Computed values

With r2SCAN, we obtain for cubic CaNaAs (F-43m) (remark: doubtful) an electron effective mass m* of 0.61 m_e.
With r2SCAN+D3(BJ), we obtain for AuCl3 (P21/c) (+3% biaxial strain in the (001) plane, other dimensions held) an elastic strain energy of 2.414 meV/atom and an average in-plane stress (σxx + σyy)/2 (tensile > 0) of 0.645 GPa.
Calculations on orthorhombic NbTaN2 (Imm2) ((001) biaxial strain, ε = +1.6%) with r2SCAN yield a computed VBM–CBM gap of 0.00 eV.
Calculations on rhombohedral NiIn2Co5 (R3m) ((10-10) biaxial strain, ε = -1%) with PBEsol yield a perpendicular strain ε⊥ along the (10-10) normal of 1.235 %.